Computed values

At the r²SCAN level, intermetallic Hf3Cu4Sn4 (space group I-42m) shows an ε2 at 3 eV excluding the intraband (Drude) term of 15 and an ε2 at 5 eV excluding the intraband (Drude) term of 9.5.
At the HSE level, CsYCdS3 (cesium yttrium cadmium sulfide) (space group Cmcm) shows a theoretical band gap of 3.77 eV.